{"formula": "Al2Ga2Se3Te", "sg": "P3m1, #156", "case": "neutral Al-site vacancy (site 2 of 4), pure-element reservoirs, 48-atom supercell", "xc": "rev-vdW-DF2", "formation energy [eV]": 2.83}
{"formula": "LaScTl2Se4", "sg": "P2/m", "case": "neutral Se vacancy (next to 1 La, 2 Sc and 3 Tl), 32-atom cell, from the pure elements", "xc": "MACE-MPA-0 (machine-learned potential)", "formation energy [eV]": 2.94}